When a vacancy–silicon defect pair (V_O–Si_Hf) in orthorhombic HfO2 (hafnium oxide) [No. 29] (charge -3, spin 1/2, on the O site with 3 Hf at a mean 2.10 Å, about C1 symmetry, nucleus: Si with 2 O at 1.76 to 1.79 Å and 2 Hf at 2.59 to 2.83 Å, part of the defect and with the most spin) is calculated with r2SCAN on HSE06 geometries (remark: the electron may be partly the host's own), the net spin on the atom (in its Voronoi cell) is 0.270 electrons.